DFT results

When B2S3 (P21/c) is calculated with r2SCAN+rVV10 and r2SCAN, the frequency of the most intense IR-active phonon is 771 1/cm, the integrated intensity of the strongest infrared absorption band is 762 km/mol, the combined IR intensity of all vibrational modes is 2621 km/mol and the highest longitudinal-optic (LO) polar mode frequency is 1045 1/cm.
We ran r²SCAN on Gd$_3$AuO$_6$ (P$\bar{1}$) and found that its single-axis rms displacement u$_{rms}$ (Gd, 0 K) is 0.033 Å, its single-axis rms displacement u$_{rms}$ (Au, 0 K) is 0.028 Å and its single-axis rms displacement u$_{rms}$ (O, 0 K) is 0.056 Å.
We ran r2SCAN + SOC on holes in rock-salt NaCl (Fm-3m) and found that its maximum PF/τ at 300 K is 15 ×10¹⁰ W/(m K² s), its maximum PF/τ at 600 K is 43 ×10¹⁰ W/(m K² s) and its maximum PF/τ at 900 K is 62 ×10¹⁰ W/(m K² s).
When NH$_4$V(NH$_3$)O(PO$_4$) (P2$_1$) is calculated with r2SCAN+U+rVV10, the specific heat c$_v$ at 298 K is 0.970 J/g·K.